Calculations on the reaction Mo(N(CH3)2)4(g) → Mo(s) + 8/3 CH3NCH2(g) + 2/3 N2(g) + 8/3 CH4(g) with r²SCAN+rVV10//rev-vdW-DF2 (remark: this method missed its lab check, putting depositions too far uphill) yield an electronic reaction energy of 0.40 eV, a reaction free energy with each gas at 1 bar (200 °C) of -3.54 eV, a reaction free energy with each gas at 1 bar (300 °C) of -4.28 eV and a reaction free energy with each gas at 1 bar (400 °C) of -5.01 eV.